Computed values

At the r²SCAN level, dimolybdenum carbide (space group P3̄m1) shows a minimum optical phonon frequency ω_min at the Γ point (imaginary modes negative) of 190.1 1/cm. At the r2SCAN+D3(BJ) level, KAgF₂ (space group P6₃/mmc) (ε_biax = +3% in the (112̄0) plane) shows a minimum optical phonon frequency ω_min at the Γ point (imaginary modes negative) of 24.17 1/cm, an average high-frequency dielectric constant of 2.568 and a long-wavelength refractive index n∞ averaged over polarisation directions of 1.603. At the GGA-PBEsol level, AgYSn2 (space group P4/mmm) (on the lattice of MgYSn2) shows a minimum optical phonon frequency ω_min at the Γ point (imaginary modes negative) of 57.65 1/cm. According to r²SCAN, Zn4SSe2Te (space group R3m) has a minimum optical phonon frequency ω_min at the Γ point (imaginary modes negative) of 40.19 1/cm. According to PET-OMat-S (machine-learned potential), Ca₂Co₂Ge₂C (space group C2/m) has a minimum optical phonon frequency ω_min at the Γ point (imaginary modes negative) of 113.8 1/cm. At the r²SCAN level, YRhF₆ (space group R3̄) shows a minimum optical phonon frequency ω_min at the Γ point (imaginary modes negative) of 118.2 1/cm, an average high-frequency dielectric constant of 2.563 and a long-wavelength refractive index n∞ averaged over polarisation directions of 1.601. At the r²SCAN level, Ti₂GaN (space group R3̄m) (at 10 GPa) shows a minimum optical phonon frequency ω_min at the Γ point (imaginary modes negative) of 148.4 1/cm. At the r²SCAN level, Al₅P₂As₂Sb (space group R3m) (at 1.5 GPa) shows a minimum optical phonon frequency ω_min at the Γ point (imaginary modes negative) of 47.81 1/cm. At the MACE-MPA-0 (machine-learned potential) level, Y2Ag2Ga (space group Cmmm) shows a minimum optical phonon frequency ω_min at the Γ point (imaginary modes negative) of 60.01 1/cm. According to HSE, Pt₂SSe (space group P4̄m2) (-1% [110] uniaxial strain) has a minimum optical phonon frequency ω_min at the Γ point (imaginary modes negative) of 103.3 1/cm. According to GGA-PBEsol, Fe₂CrCSn (space group P4/mmm) (-3% [001] uniaxial strain) has a minimum optical phonon frequency ω_min at the Γ point (imaginary modes negative) of 127.6 1/cm. According to r²SCAN, Ga₈P₇As (space group R3m) has a minimum optical phonon frequency ω_min at the Γ point (imaginary modes negative) of 40.25 1/cm, an isotropic average of the lattice thermal conductivity tensor at 300 K of 49.84 W/m-K, a lattice thermal conductivity perpendicular to the c axis at 300 K of 56.51 W/m-K, a phonon thermal conductivity along the c-axis at 300 K of 36.49 W/m-K and an average κL at 300 K (isotopically pure) of 52.66 W/m-K. At the r²SCAN level, 9R-barium ruthenate (space group R3̄m) shows a minimum optical phonon frequency ω_min at the Γ point (imaginary modes negative) of 70.21 1/cm. According to r²SCAN, AgAlSiSe₄ (space group I4̄) has a minimum optical phonon frequency ω_min at the Γ point (imaginary modes negative) of 50.52 1/cm. According to GGA-PBEsol, SnGeSeTe (space group R3m) has a minimum optical phonon frequency ω_min at the Γ point (imaginary modes negative) of 71.58 1/cm. At the HSE level, LaAlSe₂ (space group P2₁) (with the lattice vectors of LaGaSe₂) shows a minimum optical phonon frequency ω_min at the Γ point (imaginary modes negative) of 69.27 1/cm.